First-principles data

compound, space group, case, theory, remark, highest zone-center phonon [cm⁻¹]
KScSe2, R-3m, -, PBEsol, without LO-TO splitting, 275
MgHgZn3S5, R3m, -, PBEsol, without LO-TO splitting, 386
Mg5CdZn2O8, P4/mmm, at 2.5 GPa, PBEsol, without LO-TO splitting, 648
Ga2Al2N3As, P3m1, at 20 GPa, PET-MAD-S 1.6 (machine-learned potential), without LO-TO splitting, 779
MgCd2HgSe4, P3m1, -, r2SCAN, without LO-TO splitting, 289
YScAg4, C2/m, "+1.5% biaxial strain in the (010) plane, other dimensions held", PBEsol, without LO-TO splitting, 213
In4N2PSb, P3m1, -3% biaxial strain in the (0001) plane, r2SCAN, without LO-TO splitting, 509
Ca2ScTaO6, I4/m, -, r2SCAN, without LO-TO splitting, 858